DFT results

| Crystal | Case | Method | Remark | Result |
|---|---|---|---|---|
| amorphous In-Ga-Zn oxide (In:Ga:Zn = 10:1:1) | O atom (bonded to 3 In; 2.87 Å from the defect) at an O vacancy (charge 0; the missing O was bonded to 4 In; nearest metals In at 2.0 Å, In at 2.0 Å, In at 2.5 Å, In at 3.0 Å and Zn at 3.4 Å) | r²SCAN | not checked against measurements; a learned potential made the glass; it may ionize in a larger cell; with the core hole its sign may differ | O 1s BE shift (initial state only) vs. mean O BE of the defect-free film -0.31 eV; defect-induced initial-state shift in the O 1s binding energy of the same atom 0.17 eV |
| amorphous 2:1:3 indium-gallium-zinc oxide | O atom (bonded to 1 In and 3 Zn; 2.74 Å from the defect) at an O vacancy (charge +2; the missing O was bonded to 2 In and 2 Zn; nearest metals Zn at 2.5 Å, Zn at 2.5 Å, In at 2.5 Å, In at 3.0 Å and Zn at 3.1 Å) | r²SCAN | not checked against measurements; a learned potential made the glass; without the cell's charged background, about 0.2 eV higher per unit of positive charge; with the core hole its sign may differ | O 1s BE shift (initial state only) vs. mean O BE of the defect-free film 0.06 eV; defect-induced initial-state shift in the O 1s binding energy of the same atom 0.51 eV |
| non-crystalline Ga2O3 | O atom (bonded to 3 Ga; 3.55 Å from the defect) at an O vacancy (charge 0; the missing O was bonded to 3 Ga; nearest metals Ga at 1.6 Å, Ga at 1.6 Å, Ga at 1.9 Å, Ga at 3.4 Å and Ga at 3.5 Å) | r²SCAN | not checked against measurements; a learned potential made the glass; with the core hole its sign may differ | O 1s BE shift (initial state only) vs. mean O BE of the defect-free film 0.85 eV; defect-induced initial-state shift in the O 1s binding energy of the same atom -0.02 eV |
| amorphous InGaZnO4 of low density (5.53 g/cm³) | O atom (neighbours Ga at 1.81 Å (which has 4 O), Ga at 1.83 Å (4 O), In at 2.18 Å (6 O)), defect-free, quenched sample 5 | r²SCAN | not checked against measurements; a learned potential made the glass | O 1s BE shift (initial state only) vs. mean O BE of the defect-free film -0.31 eV |
| amorphous In-Ga oxide (In:Ga = 3:1) | O atom (bonded to 3 In and 1 Ga; 3.72 Å from the defect) at interstitial H (charge -1; as a hydroxyl; nearest metals In at 2.5 Å, In at 2.7 Å, In at 2.7 Å, In at 2.7 Å and In at 2.8 Å) | r²SCAN | not checked against measurements; a learned potential made the glass; it may ionize in a larger cell; metals trap two of the electrons, and in HSE06 such forms are almost never as stable as charge +1; without the cell's charged background, about 0.2 eV higher per unit of positive charge; with the core hole its sign may differ | O 1s BE shift (initial state only) vs. mean O BE of the defect-free film 0.26 eV; defect-induced initial-state shift in the O 1s binding energy of the same atom 0.00 eV |
| amorphous In-Ga-Zn oxide (In:Ga:Zn = 1:4:1) | O atom (bonded to 4 Ga; 2.32 Å from the defect) at interstitial H (charge -1; as a hydroxyl; nearest metals Ga at 2.4 Å, Ga at 2.4 Å, Ga at 2.4 Å, Ga at 2.5 Å and Ga at 2.8 Å) | r²SCAN | not checked against measurements; a learned potential made the glass; it may ionize in a larger cell; metals trap two of the electrons, and in HSE06 such forms are almost never as stable as charge +1; without the cell's charged background, about 0.2 eV higher per unit of positive charge; with the core hole its sign may differ | O 1s BE shift (initial state only) vs. mean O BE of the defect-free film -0.71 eV; defect-induced initial-state shift in the O 1s binding energy of the same atom -0.37 eV |
| amorphous In-Ga-Zn oxide (In:Ga:Zn = 4:2:3) | O atom (bonded to 3 In and 1 Zn; 3.49 Å from the defect) at an O vacancy (charge +2; the missing O was bonded to 1 In, 2 Ga and 1 Zn; nearest metals In at 2.2 Å, Ga at 2.2 Å, Ga at 2.4 Å, Zn at 3.1 Å and Ga at 3.2 Å) | r²SCAN | not checked against measurements; a learned potential made the glass; the structure isn't a minimum in HSE06; without the cell's charged background, about 0.2 eV higher per unit of positive charge; with the core hole its sign may differ | O 1s BE shift (initial state only) vs. mean O BE of the defect-free film 0.28 eV; defect-induced initial-state shift in the O 1s binding energy of the same atom -0.01 eV |
| amorphous 1:2:1 indium-gallium-zinc oxide | O atom (of a hydroxyl; neighbours Ga at 1.92 Å (which has 4 O), Ga at 1.99 Å (5 O); H at 0.981 Å; 0.98 Å from the defect) at interstitial H (charge +1; as a hydroxyl; nearest metals Ga at 2.4 Å, Ga at 2.4 Å, Ga at 2.7 Å, Ga at 2.8 Å and Ga at 3.2 Å) | r²SCAN | not checked against measurements; a learned potential made the glass; includes a lasting rearrangement of the glass; without the cell's charged background, about 0.2 eV higher per unit of positive charge; with the core hole its sign may differ | O 1s BE shift (initial state only) vs. mean O BE of the defect-free film 0.61 eV; defect-induced initial-state shift in the O 1s binding energy of the same atom 0.64 eV |
| amorphous 1:3:2 indium-gallium-zinc oxide | O atom (bonded to 1 In and 3 Zn; 3.98 Å from the defect) at an O vacancy holding one H (charge -1; as H on metal; the missing O was bonded to 1 In and 3 Ga; nearest metals Ga at 1.8 Å, Ga at 2.2 Å, In at 2.2 Å, Ga at 2.4 Å and Ga at 3.0 Å) | r²SCAN | not checked against measurements; a learned potential made the glass; metals trap two of the electrons, and in HSE06 such forms are almost never as stable as charge +1; includes a lasting rearrangement of the glass; without the cell's charged background, about 0.2 eV higher per unit of positive charge; with the core hole its sign may differ | O 1s BE shift (initial state only) vs. mean O BE of the defect-free film -0.18 eV; defect-induced initial-state shift in the O 1s binding energy of the same atom -0.02 eV |
| amorphous 2:3:1 indium-gallium-zinc oxide | O atom (bonded to 2 In and 1 Ga; 3.71 Å from the defect) at an O vacancy (charge 0; the missing O was bonded to 2 In and 1 Ga; nearest metals In at 2.2 Å, In at 2.3 Å, Ga at 2.9 Å, In at 3.0 Å and Zn at 3.4 Å) | r²SCAN | not checked against measurements; a learned potential made the glass; it may ionize in a larger cell; with the core hole its sign may differ | O 1s BE shift (initial state only) vs. mean O BE of the defect-free film -0.03 eV; defect-induced initial-state shift in the O 1s binding energy of the same atom 0.12 eV |
| amorphous InZnO_x (In/Zn = 5/1) | O atom (bonded to 3 In and 1 Zn; 3.76 Å from the defect) at an O vacancy (charge +2; the missing O was bonded to 2 In and 1 Zn; nearest metals In at 1.9 Å, Zn at 2.0 Å, In at 2.2 Å, In at 3.0 Å and In at 3.2 Å) | r²SCAN | not checked against measurements; a learned potential made the glass; the structure isn't a minimum in HSE06; without the cell's charged background, about 0.2 eV higher per unit of positive charge; with the core hole its sign may differ | O 1s BE shift (initial state only) vs. mean O BE of the defect-free film 0.15 eV; defect-induced initial-state shift in the O 1s binding energy of the same atom 0.10 eV |
| amorphous InZnO_x (In/Zn = 1/3) | O atom (bonded to 1 In and 3 Zn; 3.60 Å from the defect) at an O vacancy holding one H (charge -1; as H on metal; the missing O was bonded to 1 In and 3 Zn; nearest metals Zn at 1.5 Å, Zn at 2.0 Å, Zn at 2.1 Å, In at 2.1 Å and In at 3.5 Å) | r²SCAN | not checked against measurements; a learned potential made the glass; it may ionize in a larger cell; metals trap two of the electrons, and in HSE06 such forms are almost never as stable as charge +1; without the cell's charged background, about 0.2 eV higher per unit of positive charge; with the core hole its sign may differ | O 1s BE shift (initial state only) vs. mean O BE of the defect-free film 0.14 eV; defect-induced initial-state shift in the O 1s binding energy of the same atom 0.04 eV |
| amorphous InGaO_x (In/Ga = 2/1) | O atom (bonded to 2 In and 1 Ga; 3.78 Å from the defect) at interstitial H (charge +1; as a hydroxyl; nearest metals Ga at 2.5 Å, Ga at 2.6 Å, In at 2.7 Å, In at 2.8 Å and In at 2.9 Å) | r²SCAN | not checked against measurements; a learned potential made the glass; without the cell's charged background, about 0.2 eV higher per unit of positive charge; with the core hole its sign may differ | O 1s BE shift (initial state only) vs. mean O BE of the defect-free film -0.28 eV; defect-induced initial-state shift in the O 1s binding energy of the same atom 0.08 eV |
| amorphous 2:1:2 indium-gallium-zinc oxide | O atom (bonded to 4 In and 1 Zn; 3.86 Å from the defect) at an O vacancy (charge 0; the missing O was bonded to 2 Ga and 1 Zn; nearest metals Ga at 1.4 Å, Ga at 1.7 Å, Zn at 2.0 Å, Zn at 3.0 Å and In at 3.2 Å) | r²SCAN | not checked against measurements; a learned potential made the glass; with the core hole its sign may differ | O 1s BE shift (initial state only) vs. mean O BE of the defect-free film -0.25 eV; defect-induced initial-state shift in the O 1s binding energy of the same atom -0.11 eV |
| amorphous InGaO_x (In/Ga = 1/2) | O atom (of a hydroxyl; neighbours Ga at 1.92 Å (which has 5 O), Ga at 2.04 Å (5 O); H at 0.973 Å; 0.97 Å from the defect) at interstitial H (charge +1; as a hydroxyl; nearest metals Ga at 2.4 Å, Ga at 2.4 Å, Ga at 2.7 Å, Ga at 2.8 Å and Ga at 3.0 Å) | r²SCAN | not checked against measurements; a learned potential made the glass; includes a lasting rearrangement of the glass; without the cell's charged background, about 0.2 eV higher per unit of positive charge; with the core hole its sign may differ | O 1s BE shift (initial state only) vs. mean O BE of the defect-free film 0.18 eV; defect-induced initial-state shift in the O 1s binding energy of the same atom 0.80 eV |
| amorphous GaZnO_x (Ga/Zn = 1/2) | O atom (bonded to 1 Ga and 2 Zn; to 1 Ga and 3 Zn without the defect; 3.48 Å from the defect) at an O vacancy (charge +2; the missing O was bonded to 1 Ga and 2 Zn; nearest metals Zn at 2.5 Å, Zn at 2.5 Å, Ga at 2.9 Å, Ga at 3.1 Å and Ga at 3.4 Å) | r²SCAN | not checked against measurements; a learned potential made the glass; includes a lasting rearrangement of the glass; without the cell's charged background, about 0.2 eV higher per unit of positive charge; with the core hole its sign may differ | O 1s BE shift (initial state only) vs. mean O BE of the defect-free film -0.16 eV; defect-induced initial-state shift in the O 1s binding energy of the same atom -0.34 eV |